DFT results

Q: What does DFT-HSE06 give for an O vacancy near the interface between monoclinic HfO2(001) and amorphous SiO2, HfO2 on top (0.6 Å into the amorphous SiO2 from interface 2, at a site bonded to 1 Hf + 1 Si) (remark: one site in one model; this method missed its lab check)?
A: The defect level (0/-1) measured from the valence band edge of monoclinic HfO2 is 5.28 eV, the (0/-1) charge transition level below the CBM of monoclinic HfO2 is 0.40 eV, the thermodynamic transition level ε(0/-1) relative to the valence band maximum of amorphous SiO2 is 5.89 eV and the (0/-1) charge transition level below the CBM of amorphous SiO2 is 1.58 eV.